We ran r2SCAN, from the elastic constants on trigonal KZr2Ni2BiSb2 [P3m1] and found that its longitudinal sound speed of a polycrystal is 3.88 km/s, its shear sound speed of a polycrystal is 2.23 km/s and its Debye temperature from the elastic constants is 250 K.
When MgZn4S5 [I-4] is calculated with r2SCAN+rVV10, from the elastic constants, the longitudinal sound speed of a polycrystal is 5.64 km/s, the shear sound speed of a polycrystal is 2.89 km/s and the Debye temperature from the elastic constants is 351 K.
We ran r2SCAN+rVV10, from the elastic constants on trigonal LiGaGe2Si5As2 [P31m] and found that its longitudinal sound speed of a polycrystal is 5.49 km/s, its shear sound speed of a polycrystal is 2.97 km/s and its Debye temperature from the elastic constants is 338 K.
We ran r2SCAN+rVV10, from the elastic constants on orthorhombic LiBaN [Pnma] and found that its longitudinal sound speed of a polycrystal is 3.52 km/s, its shear sound speed of a polycrystal is 1.50 km/s and its Debye temperature from the elastic constants is 174 K.
When hexagonal W2Be2C3 [P6_3/mmc] is calculated with r2SCAN, from the elastic constants, the longitudinal sound speed of a polycrystal is 7.75 km/s, the shear sound speed of a polycrystal is 4.87 km/s and the Debye temperature from the elastic constants is 775 K.
We ran r2SCAN, from the elastic constants on orthorhombic AlGePN4 [I2_12_12_1] and found that its longitudinal sound speed of a polycrystal is 9.55 km/s, its shear sound speed of a polycrystal is 5.37 km/s and its Debye temperature from the elastic constants is 807 K.
We ran r2SCAN, from the elastic constants on monoclinic LaScP2O2N4 [C2/c] and found that its longitudinal sound speed of a polycrystal is 7.95 km/s, its shear sound speed of a polycrystal is 4.54 km/s and its Debye temperature from the elastic constants is 651 K.
We ran r2SCAN, from the elastic constants on orthorhombic NdLuSc2O6 [Pmc2_1] and found that its longitudinal sound speed of a polycrystal is 6.56 km/s, its shear sound speed of a polycrystal is 3.56 km/s and its Debye temperature from the elastic constants is 509 K.
When triclinic Al2Si2O7 [P-1] is calculated with r2SCAN, from the elastic constants, the longitudinal sound speed of a polycrystal is 9.20 km/s, the shear sound speed of a polycrystal is 5.26 km/s and the Debye temperature from the elastic constants is 790 K.
We ran r2SCAN+rVV10, from the elastic constants on orthorhombic CsKSb [Pnma] and found that its longitudinal sound speed of a polycrystal is 2.59 km/s, its shear sound speed of a polycrystal is 1.43 km/s and its Debye temperature from the elastic constants is 134 K.
We ran r2SCAN, from the elastic constants on monoclinic GeB2O5 [C2] and found that its longitudinal sound speed of a polycrystal is 7.70 km/s, its shear sound speed of a polycrystal is 4.80 km/s and its Debye temperature from the elastic constants is 727 K.
When CuAu2O4 [I41/a] is calculated with r2SCAN+U, from the elastic constants, the longitudinal sound speed of a polycrystal is 3.21 km/s, the shear sound speed of a polycrystal is 1.69 km/s and the Debye temperature from the elastic constants is 199 K.
When grossite (monocalcium dialuminate) is calculated with r2SCAN, from the elastic constants, the longitudinal sound speed of a polycrystal is 8.06 km/s, the shear sound speed of a polycrystal is 4.10 km/s and the Debye temperature from the elastic constants is 585 K.
When B1 magnesium monoxide is calculated with r2SCAN, from the elastic constants, the longitudinal sound speed of a polycrystal is 9.82 km/s, the shear sound speed of a polycrystal is 6.13 km/s and the Debye temperature from the elastic constants is 953 K. Measurements on it find a longitudinal speed of sound of 9.661 km/s (periclase, polycrystal, 298 K, ultrasonic interferometry), a transverse speed of sound of 6.041 km/s and a Debye temperature of 942 K (periclase, 298 K, from elastic constants, from room-temperature elastic data).
When monoclinic CdZn3Ni4Pd2Pt2O16 [C2] is calculated with r2SCAN+U, from the elastic constants, the longitudinal sound speed of a polycrystal is 5.82 km/s, the shear sound speed of a polycrystal is 2.73 km/s and the Debye temperature from the elastic constants is 408 K.
We ran r2SCAN, from the elastic constants on Zn2Be11S12 [C2] and found that its longitudinal sound speed of a polycrystal is 7.33 km/s, its shear sound speed of a polycrystal is 4.31 km/s and its Debye temperature from the elastic constants is 568 K.